Calculated properties

* double perovskite Sr2CuTeO6(1 0 0) surface: r2SCAN meta-GGA E_surf 1.2 J m⁻²
* Ta2NbC2(01-18) surface (R-3m, No. 166): DFT (PBEsol) E_surf 2.7 J m⁻²
* TlIn5Se7(1 0 -1) surface (P21/m, No. 11): r2SCAN+rVV10 E_surf 0.5 J m⁻²
* Sc2BiSe(10-10) surface (P63/mmc, No. 194): r2SCAN meta-GGA E_surf 0.7 J m⁻²
* Ti3V3Ge5(2 0 -1) surface (C2/m, No. 12): r2SCAN meta-GGA E_surf 1.9 J m⁻²
* MgFeTi(PO4)3 (R3c), (01-12) surface: r2SCAN+U E_surf 0.8 J m⁻²
* LaNi4Cu (P-6m2), (30-31) surface: r2SCAN meta-GGA E_surf 1.8 J m⁻²
* Au3HfTe4(3 1 1) surface (P-43m, No. 215): r2SCAN meta-GGA E_surf 0.4 J m⁻²
* Ba4CoO6(01-11) surface (R-3c, No. 167), no spin: r2SCAN+rVV10 E_surf 0.9 J m⁻²
* Zr5O2 (C2/c), (112) surface: r2SCAN meta-GGA E_surf 1.8 J m⁻²
* ZnPt7(SO4)8 (P-1), (001) surface: r2SCAN meta-GGA E_surf 0.7 J m⁻²
* Nd5Ni6In11 (Cmmm), (010) surface, no spin: r2SCAN meta-GGA E_surf 1.0 J m⁻²
* Zr4GaN2(10-10) surface (P63/mmc, No. 194): r2SCAN meta-GGA E_surf 1.7 J m⁻²
* NiMnSc2O6(0 1 0) surface (P21/c, No. 14): r2SCAN+U E_surf 1.7 J m⁻²
* Gd3AlO(1 0 0) surface (Pm-3m, No. 221): r2SCAN meta-GGA E_surf 1.1 J m⁻²
* V2GaN(20-21) surface (P63/mmc, No. 194): r2SCAN meta-GGA E_surf 1.8 J m⁻²